We ran DD-PBE0 on r²SCAN geometries on amorphous SiOCN with 11% H and one added Mg atom (electron chemical potential at midgap) (remark: not checked against measurements; the glass is a bond-switching model; no lower charge was tried) and found that its lowest-energy charge state is 0.00 e.

When La-doped monoclinic ZrO₂ (P21/c) with La on 12.5% of cation sites and charge-compensating vacancies on 3.12% of O sites (coherent with the (001) plane of the polar phase at 0% biaxial strain, in its own most stable orientation, one SQS supercell (Zr₂₈La₄O₆₂)) is calculated with r2SCAN (remark: not checked against measurements; the polar phase is strongly distorted), the ΔE relative to the polar Pca2_1 film is -2.9 meV per formula unit.

When the reaction Co(tmeda)Cl2* → Co(CH3N(CH2)CH2CH2N(CH3)CH3)Cl2* + H* on Co/Si-terminated CoSi(100) precovered with 3.8 I per nm² (1.56 nm² cell, tmeda: tetramethylethylenediamine) is calculated with harmonic transition-state theory on optB88-vdW//rev-vdW-DF2 (remark: the same calculation in rev-vdW-DF2 missed its lab check on clean surfaces' barriers; the search may have missed a lower arrangement of the layer; any barrier to entering the layer is left out; may be too fast, as any rise to the separated fragments isn't counted), the log10 of the unblocked reaction probability per gas-surface encounter at 300 °C (no blocking by the layer) is 0.0.

We ran HSE06 ΔSCF on r²SCAN+rVV10 geometries on an N atom (in H3N2Ni; bonded to H, N and Ni; accepting an H bond from O) of the adsorbed product of the step O-Ni(acac)* + N2H4 → O-Ni(NHNH2)* + Hacac (earlier: Ni(acac)2 binds at O-H and loses acac as Hacac) on α-cristobalite SiO₂(101) surface with 4.9 single silanol groups per nm² (adsorption density 0.61 nm⁻²) (remark: its lab check passed, but had no case like this; the product may have lower forms) and found that its E_B(N 1s) (adsorbate-free surface E_vac = 0, calibrated to one experimental line) is 405.75 eV.

We ran r2SCAN on B at the Cu/α-Al₂O₃ coincidence phase boundary, (111) plane of Cu against the Al-terminated (0001) plane of α-Al₂O₃ (on the most loosely packed Cu site, 0.72 nm²/solute, 13:4 matched surface cells, rotated 13.9°, Al₂O₃ strained by -4.2%/-4.2%) (remark: not checked against measurements; an idealized interface, with no sites tried inside the Al2O3; the cell's two interfaces act on each other across the thin layer; a lower, rearranged form isn't counted) and found that its segregation energy relative to an interstitial site in bulk Cu (negative = favorable segregation) is -0.09 eV.

When [Ce(C₅H₇O₂)(H₂O)₆]3+ (solvent: water) (square antiprismatic, singlet, ligand bound by 2 carbonyl O; ligand, in any protonation state: acetylacetonate) is calculated with B3LYP-D4/C-PCM with no outer waters, the harmonic wavenumber of the highest-frequency mode is 3821 cm⁻¹.

We ran ωB97X-D3(BJ) on the gas-phase abstraction Ti(N(CH3)2)3Cp + CH3 → Ti(CH3NCH2)(N(CH3)2)2Cp + CH4 and found that its Hirshfeld charge q(Ti) in the first product is 0.32 e, its C-H distance (new bond, second product) is 1.10 Å, its C-H Mayer BO (bond formed, product 2) is 1.00 and its Hirshfeld charge on C in the second product is -0.17 e.

We ran r²SCAN+rVV10 on the reaction Si-O + HCl → Si-Cl + H-O of one molecule with one Si-O bond in BPSG (Si₂₈B₆P₄O₇₅ model, Si:B:P = 14:3:2) (local geometry of one site selected for a low transition state: Si–O 1.62 Å, Si–O–Si 137°, 4 O nearest neighbours at the attacked Si, 2 Si at the leaving O) (remark: the glass is a bond-switching model) and found that its computed E_LUMO − E_HOMO at Γ for the starting cell without the molecule is 5.71 eV, its computed HOMO–LUMO gap of the reactant-complex cell at Γ is 5.70 eV and its computed HOMO–LUMO gap of the product cell at Γ is 5.74 eV.

When Me-amd loss from adsorbed Al(Me-amd)Cl₂, giving AlCl₂* + Me-amd*, on Al/Ru-terminated RuAl(110) (Me-amd: N,N'-dimethylacetamidinate) is calculated with r²SCAN+rVV10//rev-vdW-DF2 (remark: the same calculation in rev-vdW-DF2 missed its lab check; the slab's lower magnetic state isn't used; the top lies below the separated reactants or products), the reaction barrier measured from the adsorbed reactant is 0.08 eV and the energy of the activated complex relative to the reactant in the gas phase is -2.39 eV.

When the N_O–Ta_Hf pair in monoclinic HfO₂ (charge -1, spin 1/2, on the O site with 4 Hf at a mean 2.20 Å, about C1 symmetry, nucleus: O with 2 Hf at 2.01 to 2.14 Å and 1 Ta at 2.05 Å, 2.05 Å from the atom with the most spin) is calculated with r²SCAN on HSE06 geometries (remark: in a test radical the isotropic part was over 25% off the all-electron value), the ¹⁷O isotropic hyperfine coupling constant is -0.72 MHz and the anisotropic part b of the ¹⁷O hyperfine interaction (A∥ = a_iso + 2b) is -3.73 MHz.

When the removal of one surface atom as CBr4(g) on diamond(100)-(2×1), with one H on each dimer atom, after replacing 11.9 H per nm² by Br (1.01 nm² surface cell) is calculated with rev-vdW-DF2//r²SCAN+rVV10 (remark: not checked against measurements; a rebuilt layer, which a real surface needn't reach; an upper bound), the lowest removal energy found among the sites, with any ligands supplied by the surface is 5.22 eV.

We ran binary-encounter-Bethe (BEB) theory on Hartree-Fock orbitals with an ωB97M-V threshold on gaseous AlH(vinyl) (name: hydrido(vinyl)aluminium) (remark: this method missed its lab check) and found that its peak electron-impact total ionization cross section (TICS) is 9.01 Å².

When the band of the bend of GeH bonded to three Ge (4 modes per cell) at the reacting site after the step B2H6(g) → BH3* + BH3(g) (at two bonded surface atoms (bare Ge and bare Ge)) on otherwise hydrogen-terminated Ge(110) surface (cell area 1.4 nm²) is calculated with PBEsol (remark: the product may have lower forms), the harmonic freq. (intensity-weighted avg.) is 542 cm⁻¹.

When interstitial Mo in cubic Sc2O3 (Ia-3) is calculated with HSE06, the minimum Mo–O interatomic distance in charge state +6 is 1.87 Å, the minimum Mo–O interatomic distance in charge state +5 is 1.86 Å, the minimum Mo–O interatomic distance in charge state +4 is 1.94 Å, the minimum Mo–O interatomic distance in charge state +3 is 2.07 Å, the minimum Mo–O interatomic distance in charge state +2 is 2.11 Å and the minimum Mo–O interatomic distance in charge state +1 is 2.16 Å.

When the reaction Si-H + HBr → Si-Br + H2 of one molecule with one Si-H bond in hydrogenated amorphous silicon carbonitride (SiCN:H) with 21% H (modelled as Si46N32C26H28) (at one 1.49 Å bond picked for a low product, with the attacked Si bonded to 1 H, 2 N and 1 C, and the leaving H to 1 Si, at the transition state) is calculated with r²SCAN+rVV10 (remark: the glass is a bond-switching model), the atoms-in-molecules (AIM) charge on the Si undergoing attack is 2.84 e, the net Bader charge on the departing H is -0.44 e, the atoms-in-molecules (AIM) net charge of the molecule's bromine is -0.53 e and the partial charge (Bader) on the transferred H is 0.24 e.

We ran HISS on O interstitial in 1:1:2 (In:Ga:Zn) amorphous In-Ga-Zn oxide (at a site where it rests at charge 0 as a peroxide ion, with O bonded to Ga at 1.89 Å, Ga at 1.97 Å, and O bonded to Zn at 2.10 Å, In at 2.14 Å, Fermi level at the conduction band minimum, against ½O2) (remark: a learned potential made the glass; not checked against measurements, and a related check on crystals missed; one site in one model; includes a lasting rearrangement of the glass) and found that its charged-state formation energy (q = -2) is -2.07 eV.